tetragonal Li$_2$SbBr$_4$ (space group I4/mmm) was studied in r2SCAN+rVV10, where its density equals 4.10 g/cm³, its energy above competing phases equals 162 meV/atom, its cohesive energy equals 2.79 eV/atom and its states at Fermi level equals 0.13 per eV per atom.

Within r2SCAN+rVV10, hexagonal Y$_2$RuSi$_3$ (space group P6/mmm) is found to have a density of 5.31 g/cm³, an energy above competing phases of 94 meV/atom, a cohesive energy of 5.79 eV/atom and a states at Fermi level of 0.39 per eV per atom.

monoclinic LiGa(TeO$_3$)$_2$ (space group P2$_1$/c) was studied in r²SCAN, where its density equals 5.93 g/cm³, its energy above competing phases equals 64 meV/atom and its cohesive energy equals 4.07 eV/atom.

Within r²SCAN, hexagonal Ti$_2$BSb (space group P6$_3$/mmc) is found to have a density of 5.99 g/cm³, an energy above competing phases of 184 meV/atom, a cohesive energy of 5.12 eV/atom and a states at Fermi level of 0.57 per eV per atom.

Measurements on K2ThO3 (C2/c) find a density of 5.4 g/cm³ (monoclinic, Li2TiO3 type, experimental density). Within r²SCAN, monoclinic K$_2$ThO$_3$ (space group C2/c) is found to have a density of 5.33 g/cm³, an energy above competing phases of -85 meV/atom and a cohesive energy of 5.51 eV/atom.

Within r2SCAN+rVV10, hexagonal Rb$_3$In$_2$P$_3$ (space group P-62m) is found to have a density of 3.73 g/cm³ and a cohesive energy of 2.73 eV/atom.

orthorhombic Ba$_2$CdP$_2$ (space group Cmc2$_1$) was studied in r2SCAN+rVV10, where its density equals 4.93 g/cm³, its energy above competing phases equals -48 meV/atom and its cohesive energy equals 3.66 eV/atom.

Within r²SCAN, CaLa5PtCu (space group Amm2) is found to have a density of 6.38 g/cm³ and a cohesive energy of 4.26 eV/atom.